Simulation summary

r2SCAN-D4//ωB97X-D3(BJ) predicts that the product complex of the gas-phase reaction Mo(N(CH3)2)4 + Si(NH2)4 → Mo(NHSi(NH2)3)(N(CH3)2)3 + HN(CH3)2 (singlet; second reactant: a molecular model of an amino group; surface modeled: silicon nitride) (remark: not checked against measurements) has an enthalpy relative to the separated reactants at 298 K of -18.0 kJ mol⁻¹.
PW6B95-D3(BJ)//ωB97X-D3(BJ) predicts that the encounter complex for gas-phase conversion of ScH2Cl and SiH4 into ScH3 and SiH3Cl by ligand exchange (2S+1 = 1) (remark: not checked against measurements) has an enthalpy relative to the separated reactants at 298 K of -39.9 kJ mol⁻¹.
ωB97M-V//ωB97X-D3(BJ) predicts that the reactant complex of the gas-phase abstraction Rh(EtCp)(cod) + OH → Rh(cyclo[C(CH2CH2)CHCHCHCH])(cod) + H2O (doublet; cod: 1,5-cyclooctadiene) (remark: not checked against measurements) has an enthalpy relative to the separated reactants at 298 K of -71.2 kJ mol⁻¹.
PBE0-D3(BJ)//ωB97X-D3(BJ) gives the reactant complex of the gas-phase abstraction SiH(N(CH3)2)3 + Cl → SiH(N(CH2)(CH3))(N(CH3)2)2 + HCl (spin doublet) (remark: not checked against measurements) an enthalpy relative to the separated reactants at 298 K of -96.7 kJ mol⁻¹.